First-principles data

LiAcOS (P4/nmm)
functional: r2SCAN
main component Vzz of the EFG tensor at Li: 0.034 ×10²¹ V/m²
asymmetry parameter η of the Li EFG tensor: 0.00
magnitude of the Li quadrupole coupling constant: 0.033 MHz
highest-frequency Li NQR line: 0.016 MHz
main component Vzz of the EFG tensor at Ac: 19.6 ×10²¹ V/m²
asymmetry parameter η of the Ac EFG tensor: 0.00

B1 Fe4 Hf1 (P6/mmm)
functional: r2SCAN
main component Vzz of the EFG tensor at B: -0.89 ×10²¹ V/m²
asymmetry parameter η of the B EFG tensor: 0.00
magnitude of the B quadrupole coupling constant: 0.873 MHz
highest-frequency B NQR line: 0.437 MHz

Ra2Mn2OSe2F2 (I4/mmm)
functional: r2SCAN
main component Vzz of the EFG tensor at O: -4.82 ×10²¹ V/m²
asymmetry parameter η of the O EFG tensor: 0.00
magnitude of the O quadrupole coupling constant: 2.98 MHz
highest-frequency O NQR line: 0.895 MHz
main component Vzz of the EFG tensor at Se: 0.50 ×10²¹ V/m²
asymmetry parameter η of the Se EFG tensor: 0.00

As2 In1 Pt7 (I4/mmm)
functional: r2SCAN
main component Vzz of the EFG tensor at In: 0.45 ×10²¹ V/m²
asymmetry parameter η of the In EFG tensor: 0.00
magnitude of the In quadrupole coupling constant: 8.47 MHz
highest-frequency In NQR line: 1.41 MHz
main component Vzz of the EFG tensor at As: 0.31 ×10²¹ V/m²
asymmetry parameter η of the As EFG tensor: 0.00

Bi3 In3 La2 (Pmmm)
functional: r²SCAN+rVV10
main component Vzz of the EFG tensor at La: -1.40 ×10²¹ V/m²
asymmetry parameter η of the La EFG tensor: 0.09
magnitude of the La quadrupole coupling constant: 6.96 MHz
highest-frequency La NQR line: 1.49 MHz

Ho1 S6 Sb2 Tl3 (C2/m)
functional: r²SCAN+rVV10
main component Vzz of the EFG tensor at Sb: -0.78 ×10²¹ V/m²
asymmetry parameter η of the Sb EFG tensor: 0.11
magnitude of the Sb quadrupole coupling constant: 10.2 MHz
highest-frequency Sb NQR line: 3.07 MHz

BiPd2F11 (I4/mcm)
functional: r2SCAN
main component Vzz of the EFG tensor at Bi: 1.05 ×10²¹ V/m²
asymmetry parameter η of the Bi EFG tensor: 0.00
magnitude of the Bi quadrupole coupling constant: 10.7 MHz
highest-frequency Bi NQR line: 1.79 MHz

Bi2 Ce1 Rb3 Te6 (C2/m)
functional: r²SCAN+rVV10
main component Vzz of the EFG tensor at Bi: -3.61 ×10²¹ V/m²
asymmetry parameter η of the Bi EFG tensor: 0.01
magnitude of the Bi quadrupole coupling constant: 36.8 MHz
highest-frequency Bi NQR line: 6.13 MHz